Computed values

| crystal | case | theory | remark | quadrupole coupling C_Q of ⁶⁷Zn [MHz] | field-gradient asymmetry η |
|---|---|---|---|---|---|
| low-density non-crystalline InGaZnO4 (mass density 5.24 g/cm³) | Zn atom (bonded to 5 O; 3.78 Å from the defect) at interstitial H (charge -1; as a hydroxyl; nearest metals Ga at 2.5 Å, In at 2.6 Å, In at 2.8 Å, In at 2.8 Å and In at 3.1 Å) | DFT-r2SCAN | such values missed their lab check; a learned potential made the glass; metals trap two of the electrons, and in HSE06 such forms are almost never as stable as charge +1 | 18.6 | 0.85 |